the transition state in the aqueous oxidation of the Ge-Ge bond of GeH(GeH3)2-GeH3 (a cluster model of germanium) by peracetic acid with HF, 3 further explicit waters, etchant at 1 mol/L, its parts already together, one-step oxidation; at this point: 2 Ge-O bonds form, Ge-Ge breaks, O-O breaks and H transfer / B3LYP-D4/C-PCM / Ge-Ge bond distance (bond to the leaving group) 2.573 Å / magnitude of the imaginary wavenumber 508 cm-1 / d(Ge–O) of the forming bond 2.414 Å / forming bond–leaving group bond angle 60 deg
In on Si's site with added H near the interface of pseudomorphic Si0.75Ge0.25 on Si(001), depth in Si = 3.4 Å, relative to interface 1 / HSE06 hybrid DFT (remark: one site in one model; the passivant doesn't stay bonded at the defect) / spin-only total magnetic moment of the supercell, charge state -1 1 Bohr magnetons / largest atomic Hirshfeld spin population, on H, charge state -1 0.17 Bohr magnetons
Pd in Fm3̄m, #225, bound vacancy–phosphorus pair, phosphorus uptake from gaseous P2 at a site bordered by 8 Pd, counting the cost of creating the vacancy / r2SCAN+rVV10 on rescaled r2SCAN geometries (remark: not checked against measurements; run without spin, though r2SCAN would give the crystal moments) / dissolution energy neglecting zero-point vibrations -2.13 eV / ΔE_sol (with r2SCAN ZPE correction) -2.12 eV
association complex formed by W(CH₃)₂F₄ and Al(CH₃)₃ in the gas phase before they exchange ligands to yield W(CH₃)₃F₃ and Al(CH₃)₂F, S = 0 / ωB97X-D3(BJ) / Al–F distance (bond formed in the reaction) 1.97 Å / Mayer bond order of the new Al–F bond made by the reaction 0.32